compound, space group, case, theory, total magnetic moment per cell [μB], maximum local spin moment [μB]
cubic MnHgO3, Pm-3m, "Ag atom occupying a Hg lattice site, 12.5% Ag", DFT (PBE), 22.96, 2.290